DFT results

Ge2PtS2Te2, neutral V(Ge) in a sheet, relative to the pure elements, supercell of 35 atoms
functional: DFT-PBEsol
defect formation enthalpy ΔHf: 2.57 eV

ordered Sr0.5Ca0.5SnTe2 (space group P2/m, monoclinic), neutral V(Te) (next to 2 Ca, 3 Sn and 1 Sr), relative to the pure elements, supercell of 32 atoms
functional: DFT-HSE06
remark: doubtful: it includes the strain energy of another functional's geometry
defect formation enthalpy ΔHf: 2.96 eV

BeZnSeTe (space group Pmm2, orthorhombic), neutral Be(Te), relative to the pure elements, supercell of 32 atoms
functional: DFT-r2SCAN
defect formation enthalpy ΔHf: 4.45 eV

K2TlAsCl6 (space group R3, rhombohedral), neutral Tl(K) (site 1 of 2), relative to the pure elements, supercell of 30 atoms
functional: PET-OMat-S (machine-learned potential)
defect formation enthalpy ΔHf: 1.92 eV

Mg2Si (dimagnesium silicide) (space group P-62m, hexagonal), neutral Mg(Si) (site 1 of 2), 54-site supercell, μ_Mg at the Mg-rich limit
functional: MS2
remark: doubtful: it includes the strain energy of another functional's geometry
defect formation enthalpy ΔHf: 1.88 eV

Ti2AlO (space group P6_3/mmc, hexagonal), neutral V(O), relative to the pure elements, supercell of 32 atoms
functional: DFT-HSE06
remark: doubtful: it includes the strain energy of another functional's geometry
defect formation enthalpy ΔHf: 5.20 eV

YScGa2N4 (space group P2/m, monoclinic), neutral N(Sc), relative to the pure elements, supercell of 32 atoms
functional: DFT-PBEsol
defect formation enthalpy ΔHf: 6.70 eV

Zr5Zn2Sn (space group Fmmm), neutral Zn vacancy (site 1 of 2), 32-atom cell, from the pure elements
functional: WC
remark: doubtful: it includes the strain energy of another functional's geometry
defect formation enthalpy ΔHf: 1.55 eV

NbPd6Cu (space group P4/mmm), neutral Cu-on-Nb antisite, 32-atom cell, from the pure elements
functional: PET-OMat-S (machine-learned potential)
defect formation enthalpy ΔHf: 1.87 eV

BaAu2SiSe4 (space group I222, orthorhombic), neutral V(Ba), relative to the pure elements, supercell of 32 atoms
functional: WC
remark: doubtful: it includes the strain energy of another functional's geometry
defect formation enthalpy ΔHf: 6.30 eV

ordered Zr0.5Ti0.5Se1.5Te0.5 (space group P3m1, trigonal), neutral V(Te), relative to the pure elements, supercell of 54 atoms
functional: DFT-r2SCAN
remark: doubtful: it includes the strain energy of another functional's geometry
defect formation enthalpy ΔHf: 1.74 eV

MoPd5 (space group Cmmm), neutral Mo vacancy, 36-atom cell, Mo-rich
functional: DFT-HSE06
remark: doubtful: it includes the strain energy of another functional's geometry
defect formation enthalpy ΔHf: 0.94 eV

LaOs2B2 (space group Fddd, orthorhombic), neutral Xe(i), relative to the pure elements, supercell of 30 atoms
functional: DFT-r2SCAN
defect formation enthalpy ΔHf: 10.48 eV

La4Ir3Cu (space group Pmm2, orthorhombic), neutral V(Ir) (site 1 of 3), relative to the pure elements, supercell of 32 atoms
functional: r2SCAN+D3(BJ)-ATM
remark: doubtful: it includes the strain energy of another functional's geometry
defect formation enthalpy ΔHf: 1.07 eV

HfNbSeTe3 (space group Pm, monoclinic), neutral V(Nb), relative to the pure elements, supercell of 24 atoms
functional: rVV10
defect formation enthalpy ΔHf: 2.18 eV

SrAu2AgZn2 (space group P-3m1, trigonal), neutral Au(Ag), relative to the pure elements, supercell of 36 atoms
functional: PET-OMat-S (machine-learned potential)
defect formation enthalpy ΔHf: -0.19 eV

Ba2SrCa (space group P4mm), neutral Ba-on-Ca antisite, 32-atom cell, from the pure elements
functional: DFT-PBEsol
defect formation enthalpy ΔHf: -0.03 eV

Ga5Al2As5Sb2 (space group Cm), neutral Sb vacancy (next to 3 Al and 1 Ga), 42-atom cell, from the pure elements
functional: r2SCAN+D3(BJ)
remark: doubtful
defect formation enthalpy ΔHf: 2.80 eV

Mg3ZrPt2 (space group Pmc2_1, orthorhombic), neutral Mg(Pt) (next to 5 Mg and 4 Zr), relative to the pure elements, supercell of 24 atoms
functional: DFT-HSE06
remark: doubtful: it includes the strain energy of another functional's geometry
defect formation enthalpy ΔHf: 3.35 eV

Nb6WC2N5 (space group P1, triclinic), neutral V(Nb) (site 5 of 6), relative to the pure elements, supercell of 28 atoms
functional: MACE-MPA-0 (machine-learned potential)
defect formation enthalpy ΔHf: 3.27 eV

Mo2Si (space group I4/mcm, tetragonal), neutral O(i), 24-site supercell, μ_Si at the Si-rich limit
functional: DFT-r2SCAN
defect formation enthalpy ΔHf: -0.03 eV

ordered In0.875Ga0.125Te (space group C2, monoclinic), neutral Ga(i), relative to the pure elements, supercell of 32 atoms
functional: DFT (LDA)
remark: doubtful: it includes the strain energy of another functional's geometry
defect formation enthalpy ΔHf: 1.24 eV

Nb5W2 (space group I4/mmm, tetragonal), neutral V(Nb) (site 2 of 3), 35-site supercell, μ_W at the W-rich limit
functional: r2SCAN+SOC
remark: doubtful: it includes the strain energy of another functional's geometry
defect formation enthalpy ΔHf: 3.94 eV

KLaGeSe4 (space group P2_1, monoclinic), neutral V(La), relative to the pure elements, supercell of 28 atoms
functional: PET-MAD-S 1.6+D3(BJ) (machine-learned potential)
defect formation enthalpy ΔHf: 8.14 eV